1. reaction Rh(EtCp)(cod)* → Rh(cyclo[CH2CH2CHCHCH2CHCHCH])(EtCp)* + H* on Rh(211), cod: 1,5-cyclooctadiene: rev-vdW-DF2 (remark: the barrier may be far too high, as the path may not begin at the reactant's lowest pose) C–H distance in the transition state, breaking bond 1.56 Å, magnitude of the imaginary vibrational wavenumber at the saddle point, slab kept rigid 617 cm^-1, net Bader charge of the adsorbate at the transition state -0.32 e, zero-point energy correction to the forward activation energy -0.27 eV
2. CH3CHC* → CH2CHC* + H* on Ru(10-11): rev-vdW-DF2 C–H distance in the transition state, breaking bond 1.48 Å, magnitude of the imaginary vibrational wavenumber at the saddle point, slab kept rigid 847 cm^-1, net Bader charge of the adsorbate at the transition state -0.58 e, zero-point energy correction to the forward activation energy -0.12 eV